Simulation summary

GeTe [R-3m, #166], freestanding sheet, 3 layers thick by rVV10 => cleavage energy E_cl 0.38 J m-2
SSe₃SnZr [Pm, #6], freestanding sheet, 2 layers thick by rev-vdW-DF2 (remark: doubtful: differences from other cells or methods may come from unequal k-meshes, smearings or other settings) => cleavage energy E_cl 0.33 J m-2
Re₂SSe₂Te [P-1, #2], freestanding sheet, 1-layer by HSE06+D3 => cleavage energy E_cl 0.31 J m-2
HBiSe2O6 [Cmc21], sheet, 2 layers by rVV10 => cleavage energy E_cl 0.22 J m-2
SSeSi [P2₁/c, #14], freestanding sheet, 3 layers thick by PET-OMAD-S+D3(BJ) (machine-learned potential) => cleavage energy E_cl 0.39 J m-2
HfSn2S2Se4 [C2/m], sheet, 2 layers by HSE06+D3 => cleavage energy E_cl 0.22 J m-2
O₂Sn [P-3m1, #164], freestanding sheet, 3 layers thick by PBEsol+D3 => cleavage energy E_cl 0.33 J m-2
SeTeZr [Cm, #8], freestanding sheet, 2 layers thick by rVV10 => cleavage energy E_cl 0.41 J m-2
HgSe₂Te [C2/m, #12], freestanding sheet, 1-layer by LDA => cleavage energy E_cl 0.54 J m-2
Bi2Te3-type In₂Te₃, freestanding sheet, 2 layers thick by r2SCAN+D3(BJ) => cleavage energy E_cl 0.36 J m-2
I₆MgPb₂ [C2/m, #12], freestanding sheet, 3 layers thick by rVV10 => cleavage energy E_cl 0.25 J m-2
ClCuSe₂ [P2₁/c, #14], freestanding sheet, 3 layers thick by rVV10 => cleavage energy E_cl 0.38 J m-2
S₂Te [C2, #5], freestanding sheet, 2 layers thick by PET-OMat-S+D3(BJ) (machine-learned potential) => cleavage energy E_cl 0.40 J m-2
S₄SnTe [C2/m, #12], freestanding sheet, 5 layers thick by HSE06+D3 => cleavage energy E_cl 0.23 J m-2
1T-NbTe2 [P-3m1], sheet, 2 layers by r2SCAN+D3(BJ) => cleavage energy E_cl 0.46 J m-2
HfS₄Ti [C2/m, #12], freestanding sheet, 3 layers thick by r2SCAN+rVV10 => cleavage energy E_cl 0.34 J m-2
SSe₃Sn₂ [Cm, #8], freestanding sheet, 1-layer by rVV10 => cleavage energy E_cl 0.37 J m-2
Sc2CF2 [R-3m], sheet, 3 layers by HSE06+D3 => cleavage energy E_cl 0.27 J m-2
S₂SeTeW₂ [Cm, #8], freestanding sheet, 2 layers thick by HSE06+D3 => cleavage energy E_cl 0.42 J m-2
BiSeBr [P3m1], sheet, 1 layer by LDA => cleavage energy E_cl 0.18 J m-2
Cr₂O₁₁Ta₂ [R-3m, #166], freestanding sheet, 2 layers thick by r2SCAN+D3(BJ) => cleavage energy E_cl 0.39 J m-2
ZrSn2Se6 [R-3], sheet, 3 layers by HSE06+D3 => cleavage energy E_cl 0.22 J m-2
In4S2Se3Te [Pm], sheet, 2 layers by r2SCAN+D4 => cleavage energy E_cl 0.23 J m-2
Nb₂PtS₈Sn [Pm, #6], freestanding sheet, 1-layer by r2SCAN+rVV10 => cleavage energy E_cl 0.34 J m-2